First-principles data

ordered Hf0.5Ti1.5Nb (space group C2/m, No. 12) was studied in r2SCAN, where its theoretical E_g^SOC equals 0.00 eV.

Within HSE06, In4SnGeS8 (space group R3m, No. 160) is found to have a theoretical E_g^SOC of 0.00 eV.

ordered Zr2Te2.5Se0.5 (space group C2/m, No. 12) was studied in r2SCAN+rVV10, where its theoretical E_g^SOC equals 0.00 eV.

Within r2SCAN, Y3Mg3Ir2Zn (space group P-62m) is found to have a theoretical E_g^SOC of 0.00 eV.

intermetallic LiCuAu2 (space group P4/mmm, No. 123) was studied in r2SCAN, where its theoretical E_g^SOC equals 0.00 eV.

La2Pt2Sb (space group P4/mbm) was studied in r2SCAN, where its theoretical E_g^SOC equals 0.00 eV.

La8CoNi2Ir (space group P2/m) was studied in r2SCAN, where its theoretical E_g^SOC equals 0.00 eV.

Sr2RuAuN (strontium ruthenium gold nitride) (space group P4/mmm, No. 123) was studied in HSE06, where its theoretical E_g^SOC equals 0.00 eV.

HfTiCSb (space group P63mc) was studied in r2SCAN, where its theoretical E_g^SOC equals 0.00 eV.

Within r2SCAN, intermetallic Ti8IrAl2 (space group Immm, No. 71) is found to have a theoretical E_g^SOC of 0.00 eV.

intermetallic TaW2Mo (space group Immm, No. 71) was studied in r2SCAN, where its theoretical E_g^SOC equals 0.00 eV.

intermetallic Ta3Mn (space group P4/mmm, No. 123) was studied in r2SCAN, where its theoretical E_g^SOC equals 0.00 eV.

Within r2SCAN+rVV10, Ba4InI2Br (space group P2/m, No. 10) is found to have a theoretical E_g^SOC of 0.00 eV.

Within r2SCAN, CaPt2Ge3 (calcium platinum germanide) (space group C2/m, No. 12) is found to have a theoretical E_g^SOC of 0.00 eV.

Within r2SCAN, intermetallic V6NiIr5 (space group P2/m, No. 10) is found to have a theoretical E_g^SOC of 0.00 eV.

Ba2Pt4Ga3Ge (barium platinum gallium germanide) (space group P-4m2, No. 115) was studied in r2SCAN, where its theoretical E_g^SOC equals 0.00 eV.